First-principles data

orthorhombic CrSr₂O₃H (space group Immm) was studied in HSE06 (remark: not the ground state), where its volume equals 12.7 Å³/atom.
Within r2SCAN, rhombohedral TiFe₂NiO₆ (space group R3) (remark: doubtful) is found to have an elastic constant C44 of 79.61 GPa, a Poisson's ratio (Hill average) of 0.322, a longitudinal speed of sound in a polycrystal of 7.855 km/s, a transverse speed of sound in a polycrystal of 4.023 km/s and an elastic Debye temperature of 621.1 K.